First-principles data

| Crystal | Symmetry | Case | Method | Calculated band gap [eV] |
|---|---|---|---|---|
| Al6 Au1 Sr1 | P4/mmm, No. 123 | - | PBEsol+SOC | 0.00 |
| Ti2Ge | P4/nmm | (101) surface, 9.7 Å film | PBEsol | 0.00 |